Calculated properties

DFT-PBE run on Ga3Te4 (space group Fd-3m, no. 227) finished: ΔE_f = -0.19 eV/atom
DFT-r2SCAN run on Y2OTe2 (space group P-6m2), +2% uniaxial strain along [0001], other dimensions held finished: avg. NN distance r_NN = 2.744 Å, smallest first-neighbour distance of tellurium = 3.032 Å, maximum first-shell Te–neighbour separation r_max = 3.144 Å
DFT-PBE run on Ga3AlP4 (space group R3m, no. 160), ε_biax = +2.4% in the (0001) plane finished: out-of-plane strain normal to (0001) = -0.997 %
MACE-MPA-0 (machine-learned potential) run on AuAgBr2 (space group R3m, no. 160) finished: V/N = 31.2 Å^3/atom
PW91 run on Pt2SbAs (space group P-6m2, no. 187) (remark: doubtful: the average over energy may be far from the value at the Fermi level itself, and can even change the other way) finished: DOS within ~0.2 eV of E_F = 0.477 states/eV per atom
DFT-PBEsol run on Ge2SiN4 (space group Cc, no. 9) finished: CBM effective mass = 0.30 m_e
RPBE run on orthorhombic FeTe2, uniaxial [010] strain of -2% (remark: doubtful: the gap is so narrow that the bands may be crossed or inverted) finished: calculated E_g (direct) = 0.627 eV
DFT-PBEsol run on AlLuO3 (space group P21/m, no. 11) finished: V/N = 11.0 Å^3/atom